First-principles data

PBEsol gives CsNaMg2AsP (Imm2) (remark: doubtful) a static dielectric constant of 13.6.